NiSi, (001) slab, about 11 Å thick | PBE | average DOS within approximately ±0.2 eV of the Fermi level 0.405 states/eV per atom
HfSe8Sn2Zr, 2D sheet | PBE | WF 5.9 eV